Computed values

α-quartz SiO2, carbon-vacancy pair (C_{Si}–Va_{O}), charge -1, spin 1/2, about C1 symmetry, nucleus: Si with 4 O at 1.60 to 1.64 Å, 2.78 Å from the atom with the most spin by HSE06 → spin-up minus spin-down electron count in the atom's Voronoi cell 0.015 electrons, N_s↑ − N_s↓ in the atom's PAW sphere 0.006 electrons, p contribution to the site's PAW-sphere spin magnetisation 0.008 electrons, d-orbital spin population in the atom's PAW sphere 0.002 electrons
monoclinic HfO2, hydrogen-nitrogen pair (H_{i}–N_{i}), charge +1, spin 1/2, about C1 symmetry, nucleus: Hf with 7 O at 2.07 to 2.29 Å and 1 N at 2.69 Å, 2.69 Å from the atom with the most spin by DD-PBE0 on HSE06 geometries (remark: this charge is never the stable one) → spin-up minus spin-down electron count in the atom's Voronoi cell -0.002 electrons
InGaZnO4 (P2/m), N on O's site next to a vacancy of O, Ga and Zn ordered in rows, charge 0, spin 1/2, on the O site with 2 Ga and 2 Zn at a mean 1.99 Å and the O site with 2 Ga and 2 Zn at a mean 2.03 Å, about C1 symmetry, nucleus: In with 6 O at 2.14 to 2.22 Å, 3.6 Å from the atom with the most spin by HSE06 (remark: this charge is never the stable one) → spin-up minus spin-down electron count in the atom's Voronoi cell 0.004 electrons, N_s↑ − N_s↓ in the atom's PAW sphere 0.002 electrons, p contribution to the site's PAW-sphere spin magnetisation 0.001 electrons, d-orbital spin population in the atom's PAW sphere 0.001 electrons
zinc-blende Si0.5Ge0.5 (F-43m), carbon interstitial defect (C_{i}), an ordered alloy, charge -1, spin 1/2, about Cs symmetry, nucleus: Si with 4 Ge at 2.38 to 2.40 Å, 5.74 Å from the atom with the most spin, mean of 4 alike by HSE06 → spin-up minus spin-down electron count in the atom's Voronoi cell 0.015 electrons, N_s↑ − N_s↓ in the atom's PAW sphere 0.002 electrons, p contribution to the site's PAW-sphere spin magnetisation 0.004 electrons